## InAlP2 (space group Pmm2), neutral O interstitial, 24-atom cell, from the pure elements
PBEsol results
defect formation energy: -2.10 eV

## Sr4Sb3 (space group I-43d), neutral Sb vacancy, 28-atom cell, Sr-rich
LDA results
defect formation energy: -1.64 eV

## TiPd5Sb (space group P4/mmm), neutral Pd-on-Sb antisite, 28-atom cell, from the pure elements
HSE06 results
remark: doubtful: it includes the strain energy of another functional's geometry
defect formation energy: 0.60 eV

## Ti2Hf3Ge3 (space group P63/mcm), Ge_i^{0}, 32-atom cell, from the pure elements
HSE06 results
remark: doubtful: it includes the strain energy of another functional's geometry
defect formation energy: 0.65 eV

## Ga4AuPt3Y2 (space group P-4m2), V_Pt^{0} (5-fold site), 30-atom cell, from the pure elements
MS-PBEl results
remark: doubtful: it includes the strain energy of another functional's geometry
defect formation energy: 2.41 eV

## Ge3Si7 (space group I-4m2), neutral Si vacancy (site 4 of 4), 50-atom cell, Si-rich
PET-OMat-S (machine-learned potential) results
defect formation energy: 2.46 eV

## PtGe2 (space group P-1), V_Pt^{0}, 36-atom cell, Ge-rich
MACE-MPA-0 (machine-learned potential) results
defect formation energy: 1.77 eV

## Sc3TiN4 (space group Cmmm), neutral Ti-on-Sc antisite (site 1 of 2), 32-atom cell, from the pure elements
r2SCAN+rVV10 results
defect formation energy: 0.82 eV